First-principles data

GaAs (100)/BaO (100) interface
functional: r2SCAN+rVV10
work of separation W_sep: 1.16 J m-2
d_min (film–substrate): 1.92 angstrom
dipole potential step across the interface: 3.02 eV

Mg (10-10)/Ti5Se4 (100) interface, coincidence cell 3
functional: r2SCAN+rVV10
work of separation W_sep: 0.595 J m-2
d_min (film–substrate): 2.56 angstrom
work function of Mg minus that of Ti5Se4: 0.147 eV

P42/mnm FeF2(001) on P-3m1 Er2O2Se(0001)
functional: r2SCAN+rVV10
work of separation W_sep: 1.51 J m-2
d_min (film–substrate): 1.93 angstrom
dipole potential step across the interface: 0.0318 eV

Mo (110)/Co2MnSi (110) interface
functional: r2SCAN+rVV10
work of separation W_sep: 5.00 J m-2
d_min (film–substrate): 2.50 angstrom
work function of Mo minus that of Co2MnSi: -0.207 eV